Calculated properties

compound & system & theory & remark & binding energy (positive if they attract) (Si_La(-1) + Zr_La(-1) → Si_La–Zr_La(-2)) [eV] \\
\hline
hexagonal La₂O₃ & Si_La–Zr_La complex & r2SCAN & the host may rearrange around Si_La–Zr_La(-2) & 0.71 \\